Calculated properties

crystal, symmetry, case, method, remark, result
Cu, "Fm-3m, #225", "solute Sn on the (111) surface, unreconstructed, with the B step (close-packed, with a triangular microfacet), on the vicinal (332) surface with terraces 11.7 Å wide, one Sn per 7.6 Å of step", r2SCAN+rVV10 on rescaled PBEsol geometries, not checked against measurements; sensitive to the k-mesh, energy gain on moving from the preferred terrace site to the preferred step site (positive if more stable at the step) 0.25 eV; change in step energy per unit length on moving Sn from the terrace to the step -33 meV/Å; dilute-limit Boltzmann estimate of log10(best step site occupancy/best terrace site occupancy) at 25 °C 4.2; dilute-limit Boltzmann estimate of log10(best step site occupancy/best terrace site occupancy) at 200 °C 2.7; dilute-limit Boltzmann estimate of log10(best step site occupancy/best terrace site occupancy) at 400 °C 1.9
Ni, "Fm-3m, #225", "solute Ag on the (111) surface, unreconstructed, with the B step (close-packed, with a triangular microfacet), on the vicinal (332) surface with terraces 11.3 Å wide, one Ag per 7.3 Å of step", DFT (PBEsol), not checked against measurements, energy gain on moving from the preferred terrace site to the preferred step site (positive if more stable at the step) 0.38 eV; change in step energy per unit length on moving Ag from the terrace to the step -52 meV/Å; dilute-limit Boltzmann estimate of log10(best step site occupancy/best terrace site occupancy) at 25 °C 6.5; dilute-limit Boltzmann estimate of log10(best step site occupancy/best terrace site occupancy) at 200 °C 4.1; dilute-limit Boltzmann estimate of log10(best step site occupancy/best terrace site occupancy) at 400 °C 2.9